Computed values

optB86b-vdW predicts that AlS (R-3m) has a net magnetic moment of 0.00 μB/atom. r2SCAN meta-GGA gives NH4AlGeO4 (Cc, no. 9) a net magnetic moment of 0.00 μB/atom. r2SCAN meta-GGA predicts that BaLaThTe3 (P3m1) has a net magnetic moment of 0.00 μB/atom. r2SCAN+rVV10 predicts that Hg2In4O2SeS4Cl2 (P1, no. 1) has a net magnetic moment of 0.00 μB/atom. r2SCAN meta-GGA predicts that Ca2Tm6CP6 (Fm-3m, no. 225) (remark: 4f moments left out) has a net magnetic moment of 0.00 μB/atom. r2SCAN meta-GGA gives AlBO3 (aluminum orthoborate) (Cc, no. 9) a net magnetic moment of 0.00 μB/atom. r2SCAN meta-GGA gives Cs3In2As3 (Cmme) a net magnetic moment of 0.00 μB/atom. r2SCAN meta-GGA predicts that CaNiOs3Sb12 (R-3, no. 148) has a net magnetic moment of 0.00 μB/atom.